DFT results

The Ga-Mg pair (Ga_Hf–Mg_Hf) in HZO in Pc, monoclinic (an ordered alloy) was studied in HSE06 hybrid DFT (remark: the host may rearrange around Ga_Hf–Mg_Hf(+1); the host may rearrange around Ga_Hf–Mg_Hf(0)), where its ε(1+/0) − E_v equals 0.76 eV and its E_c − ε(1+/0) equals 4.83 eV.